Q: What does band alignment (HSE06, as a correction to r2SCAN+rVV10) give for the (001) Cu2ZnSnS4 surface [No. 121]?
A: The limiting barrier from GaAs by HSE06 is -0.38 eV, the barrier for holes from GaAs by HSE06 at the most stable face is 0.11 eV and the barrier for electrons from GaAs by HSE06 at the most stable face is -0.38 eV.

Q: What does band alignment (HSE06, as a correction to r2SCAN+rVV10) give for the (110) surface of zinc-blende MgSe [F-43m]?
A: The limiting barrier from GaAs by HSE06 is 0.63 eV, the barrier for holes from GaAs by HSE06 at the most stable face is 1.60 eV and the barrier for electrons from GaAs by HSE06 at the most stable face is 0.63 eV.

Q: What does band alignment (HSE06, as a correction to r2SCAN+rVV10) give for the (100) LiHgPS4 surface [No. 82]?
A: The limiting barrier from GaAs by HSE06 is 0.50 eV, the barrier for holes from GaAs by HSE06 at the most stable face is 1.43 eV and the barrier for electrons from GaAs by HSE06 at the most stable face is 0.50 eV.

Q: What does band alignment (HSE06, as a correction to r2SCAN+rVV10) give for the (001) Sr2CaZr3O9 surface [No. 123] (remark: a learned potential puts a cut that couldn't be used 0.48 J/m² lower; the crystal distorts in a learned potential)?
A: The limiting barrier from GaAs by HSE06 is 0.24 eV, the barrier for holes from GaAs by HSE06 at the most stable face is 0.24 eV and the barrier for electrons from GaAs by HSE06 at the most stable face is 3.20 eV.

Task: estimate the band alignment (HSE06, as a correction to r2SCAN+rVV10) result for the (001) surface of Ba2MgZr3O9 [P4/mmm] (remark: the crystal distorts in a learned potential).
Answer: limiting barrier from GaAs by HSE06 0.74 eV, barrier for holes from GaAs by HSE06 at the most stable face 1.74 eV and barrier for electrons from GaAs by HSE06 at the most stable face 0.74 eV

Q: What does band alignment (HSE06, as a correction to r2SCAN+rVV10) give for the (021) SrV2O5 surface [No. 59] (remark: about 0.4 eV less on a face of like energy)?
A: The limiting barrier from GaAs by HSE06 is 0.48 eV.

Task: estimate the band alignment (HSE06, as a correction to r2SCAN+rVV10) result for the (001) surface of stannite Ag2CdGeSe4 [I-42m].
Answer: limiting barrier from GaAs by HSE06 -0.71 eV, barrier for holes from GaAs by HSE06 at the most stable face 0.13 eV and barrier for electrons from GaAs by HSE06 at the most stable face -0.71 eV

Task: estimate the band alignment (HSE06, as a correction to r2SCAN+rVV10) result for the (110) Sr2CaTi3O9 surface [No. 123] (remark: about 0.4 eV more on a face of like energy; the crystal distorts in a learned potential).
Answer: limiting barrier from GaAs by HSE06 0.03 eV